Simulation summary

## orthorhombic CdHgMgZnSe$_{4}$ in Aem2
DFT-PBE results
enthalpy of formation: -0.69 eV/atom

## Sc2GaN3 in Cmc21
DFT-r2SCAN results
enthalpy of formation: -1.48 eV/atom

## orthorhombic ZrSiC$_{2}$ in Pmc2$_{1}$
PET-MAD-S 1.6 (machine-learned potential) results
enthalpy of formation: -0.22 eV/atom

## orthorhombic ZrTiSi$_{2}$ in Pmn2$_{1}$
PW91 results
remark: doubtful: it includes the strain energy of another functional's geometry
enthalpy of formation: -0.81 eV/atom

## orthorhombic Ru$_{3}$RhCo$_{2}$Al$_{6}$ in Cmmm
WC results
remark: doubtful: it includes the strain energy of another functional's geometry
enthalpy of formation: -0.71 eV/atom

## tetragonal WMoSi$_{4}$ in P4/mmm
PET-OMAD-S (machine-learned potential) results
enthalpy of formation: -0.52 eV/atom

## HfTaS₂Se₂ in #10
PBE+D3(BJ) results
enthalpy of formation: -1.23 eV/atom

## Zr4C3N in Pm-3m
DFT-PBEsol results
enthalpy of formation: -1.22 eV/atom